First-principles data

crystal	system	theory	shortest N-Ru bond length between adsorbate and surface [Å]
aminosilane (CH3)3Si-N(CH3)2 on an otherwise adsorbate-free Ru(0001) facet	molecular adsorption, coverage 0.99 nm⁻²	rev-vdW-DF2	2.38